Simulation summary

At the DD-RSH-CAM level, a substitutional P impurity in diamond (C) (remark: this method missed its lab check on levels) shows a zero phonon line (hole capture at charge 0) of 4.78 eV, a relaxation energy (hole capture at charge 0) of 0.08 eV, an emission peak if radiative (hole capture at charge 0) of 4.70 eV and an emission width at 300 K (hole capture at charge 0) of 0.15 eV.
According to DD-RSH-CAM, P on N's site in wurtzite AlN (space group P63mc) has a zero phonon line (electron capture at charge +1) of 4.91 eV, a relaxation energy (electron capture at charge +1) of 0.79 eV, a mean phonon energy (electron capture at charge +1) of 73 meV, a lower bound on the Huang Rhys factor (electron capture at charge +1) of 10.9, a classical barrier to nonradiative capture (electron capture at charge +1) of 5.36 eV and an emission peak if radiative (electron capture at charge +1) of 4.12 eV.
At the DD-RSH-CAM level, interstitial N in cubic Y2O3 (space group Ia-3) (remark: a lower state may be missing; a charge may not be stable; this method missed its lab check on levels) shows a zero phonon line (electron capture at charge +1) of 3.92 eV, a relaxation energy (electron capture at charge +1) of 1.62 eV, a mean phonon energy (electron capture at charge +1) of 99 meV, a lower bound on the Huang Rhys factor (electron capture at charge +1) of 16.4, a classical barrier to nonradiative capture (electron capture at charge +1) of 0.82 eV and an emission peak if radiative (electron capture at charge +1) of 2.30 eV.
At the r2SCAN with HSE06 band edges level, an interstitial N atom in alpha-AlF3 (space group R-3c, no. 167) (remark: a lower state may be missing) shows a zero phonon line (hole capture at charge -1) of 7.06 eV, a relaxation energy (hole capture at charge -1) of 1.68 eV, a mean phonon energy (hole capture at charge -1) of 89 meV, a lower bound on the Huang Rhys factor (hole capture at charge -1) of 18.8, a classical barrier to nonradiative capture (hole capture at charge -1) of 4.30 eV and an emission width at 300 K (hole capture at charge -1) of 0.94 eV.
At the DD-RSH-CAM level, a substitutional Rh impurity in diamond cubic Si (space group Fd-3m, no. 227) shows a zero phonon line (hole capture at charge 0) of 0.54 eV.
According to DD-RSH-CAM, a Na dopant on an In site in In3AlAs4 (space group P-43m, no. 215) (atomically ordered alloy) (remark: may be too deep; a charge may not be stable) has a zero phonon line (electron capture at charge -1) of 0.63 eV, a relaxation energy (electron capture at charge -1) of 0.24 eV, a mean phonon energy (electron capture at charge -1) of 19 meV, a lower bound on the Huang Rhys factor (electron capture at charge -1) of 12.3, a classical barrier to nonradiative capture (electron capture at charge -1) of 0.16 eV and an emission peak if radiative (electron capture at charge -1) of 0.39 eV.
At the DD-RSH-CAM level, interstitial N in ZrO2 (space group Pca21) (remark: a lower state may be missing; this method missed its lab check on levels) shows a zero phonon line (hole capture at charge -1) of 3.58 eV, a relaxation energy (hole capture at charge -1) of 1.33 eV, a mean phonon energy (hole capture at charge -1) of 81 meV, a lower bound on the Huang Rhys factor (hole capture at charge -1) of 16.5, a classical barrier to nonradiative capture (hole capture at charge -1) of 0.96 eV and an emission peak if radiative (hole capture at charge -1) of 2.25 eV.
According to DD-RSH-CAM, an Y dopant on a Sr site in cubic SrTiO3 (space group Pm-3m, no. 221) (remark: this method missed its lab check on levels) has a zero phonon line (hole capture at charge 0) of 3.98 eV, a relaxation energy (hole capture at charge 0) of 0.80 eV, a mean phonon energy (hole capture at charge 0) of 90 meV, a lower bound on the Huang Rhys factor (hole capture at charge 0) of 8.9, a classical barrier to nonradiative capture (hole capture at charge 0) of 3.15 eV and an emission peak if radiative (hole capture at charge 0) of 3.18 eV.
At the r2SCAN with HSE06 band edges level, a Fe dopant on an Y site in YAl3N4 (space group Cm, no. 8) (atomically ordered alloy) (remark: this method missed its lab check on levels) shows a zero phonon line (electron capture at charge +1) of 2.59 eV, a relaxation energy (electron capture at charge +1) of 0.62 eV, a mean phonon energy (electron capture at charge +1) of 86 meV, a lower bound on the Huang Rhys factor (electron capture at charge +1) of 7.3, a classical barrier to nonradiative capture (electron capture at charge +1) of 1.56 eV and an emission width at 300 K (electron capture at charge +1) of 0.56 eV.
At the DFT-HSE06 level, Bi on Al's site in alpha-Al2O3 (space group R-3c) shows a zero phonon line (electron capture at charge +1) of 5.33 eV, a relaxation energy (electron capture at charge +1) of 1.22 eV, a mean phonon energy (electron capture at charge +1) of 92 meV, a lower bound on the Huang Rhys factor (electron capture at charge +1) of 13.2, a classical barrier to nonradiative capture (electron capture at charge +1) of 3.48 eV and an emission peak if radiative (electron capture at charge +1) of 4.12 eV.
At the DD-RSH-CAM level, a B dopant on a S site in Ge4Se3S (space group P-1, no. 2) (atomically ordered alloy) shows a zero phonon line (hole capture at charge -2) of 0.73 eV, a relaxation energy (hole capture at charge -2) of 0.16 eV, a mean phonon energy (hole capture at charge -2) of 27 meV, a lower bound on the Huang Rhys factor (hole capture at charge -2) of 6.0, a classical barrier to nonradiative capture (hole capture at charge -2) of 0.51 eV and an emission peak if radiative (hole capture at charge -2) of 0.57 eV.
At the r2SCAN with HSE06 band edges level, an interstitial P atom in YAG (Y3Al5O12) (space group Ia-3d, no. 230) (remark: a lower state may be missing) shows a zero phonon line (hole capture at charge -1) of 4.17 eV, a relaxation energy (hole capture at charge -1) of 1.29 eV, a mean phonon energy (hole capture at charge -1) of 60 meV, a lower bound on the Huang Rhys factor (hole capture at charge -1) of 21.5, a classical barrier to nonradiative capture (hole capture at charge -1) of 1.61 eV and an emission width at 300 K (hole capture at charge -1) of 0.72 eV.